First-principles data

[optB88-vdW] ordered ScAgAl0.75In0.25 (Imm2) (remark: doubtful: it includes the strain energy of another functional's geometry): alloy formation enthalpy from the P-6m2 parent compounds ScAgIn and ScAgAl = 3.068 meV per atom